Calculated properties

BSE on r²SCAN gives tetragonal Sc$_{2}$MoO$_{6}$ (space group P4$_{2}$/mnm) a linear dichroism in O K-edge XAS of 1.11 Mb and a BSE core-exciton binding energy of the first O K-edge peak of 1.6 eV.
BSE on r²SCAN gives tetragonal PrBi$_{2}$O$_{4}$Br (space group P4/mmm) a linear dichroism in O K-edge XAS of 1.26 Mb and a BSE core-exciton binding energy of the first O K-edge peak of -1.6 eV.
BSE on r²SCAN gives monoclinic Ca$_{5}$(BO$_{3}$)$_{3}$F (space group Cm) a linear dichroism in O K-edge XAS of 3.06 Mb and a BSE core-exciton binding energy of the first O K-edge peak of 1.3 eV.
BSE on r²SCAN gives triclinic Hf$_{3}$SnO$_{8}$ (space group P1) a linear dichroism in O K-edge XAS of 1.91 Mb and a BSE core-exciton binding energy of the first O K-edge peak of 0.2 eV.
BSE on r²SCAN predicts that orthorhombic Na$_{2}$NiO$_{2}$ (space group Cmc2$_{1}$) has a linear dichroism in O K-edge XAS of 2.72 Mb and a BSE core-exciton binding energy of the first O K-edge peak of 2.1 eV.
BSE on r²SCAN gives alpha-cristobalite SiO2 (space group P41212) a linear dichroism in O K-edge XAS of 0.229 Mb and a BSE core-exciton binding energy of the first O K-edge peak of -0.4 eV.
BSE on r²SCAN predicts that triclinic CaH$_{4}$As$_{2}$O$_{8}$ (space group P$\bar{1}$) has a linear dichroism in O K-edge XAS of 7.86 Mb and a BSE core-exciton binding energy of the first O K-edge peak of 2.7 eV.
BSE on r²SCAN predicts that monoclinic ordered Mg$_{0.8}$Zn$_{0.2}$O (space group C2/m) has a linear dichroism in O K-edge XAS of 1.22 Mb and a BSE core-exciton binding energy of the first O K-edge peak of -3.3 eV.
BSE on r²SCAN gives rhombohedral K$_{2}$Sn$_{2}$O$_{3}$ a linear dichroism in O K-edge XAS of 1.72 Mb and a BSE core-exciton binding energy of the first O K-edge peak of 0.1 eV.
BSE on r²SCAN predicts that BaCaHf2O6 (space group I4mm) has a linear dichroism in O K-edge XAS of 1.27 Mb and a BSE core-exciton binding energy of the first O K-edge peak of 0.1 eV.
BSE on r²SCAN predicts that orthorhombic BaZn$_{2}$O$_{3}$ (space group Cmc2$_{1}$) has a linear dichroism in O K-edge XAS of 1.02 Mb and a BSE core-exciton binding energy of the first O K-edge peak of -1.3 eV.